Formula & Space group & System & Method & Remark & Result \\
\hline
Mg7Pd2Ga2 & C2/m, No. 12 & - & DFT-r2SCAN & - & volume 18.6 A^3/atom \\
MgPt2Si2 & C2/m & - & DFT-r2SCAN & - & density ρ 9.49 g/cc; decomposition energy ΔE_d (compound minus competing phases) 43 meV/atom; E_coh 5.21 eV per atom; total density of states (TDOS) at E_F 0.26 per eV per atom \\
HoTcAl & Imma, No. 74 & - & DFT-PBEsol & - & volume 18.1 A^3/atom \\
NbAu & P4/nmm, No. 129 & - & DFT-r2SCAN & the magnetic order is undecided & magnetic moment per atom 0.00 μB per atom \\
La4Ge5Si2 & P2/m, No. 10 & (001) slab & DFT-r2SCAN & - & E_vac − E_F 3.30 eV \\
HfSi29N40 & Pm, No. 6 & - & DFT-HSE06 & - & computed electronic band gap E_g with SOC included 5.07 eV \\
Ba4AgAuO6 & Cmcm, No. 63 & - & DFT-r2SCAN & - & density ρ 7.17 g/cc; decomposition energy ΔE_d (compound minus competing phases) -19 meV/atom; E_coh 4.72 eV per atom \\
B1 InN & - & - & DFT-HSE06 & - & valence-band N_v*K* at the HSE06 level 70.0; hole mass m_h along the lowest-mass direction with the HSE06 hybrid functional 0.53 m_0; m_h* in the heaviest direction (HSE06) 0.53 m_0; smallest HSE06-calculated vertical energy distance from the hole band to the next band near the VB edge 0.01 eV; assured p-type complexity factor at the HSE06 level 30.1; assured DOS mass m_d* for holes from HSE06 5.07 m_0 \\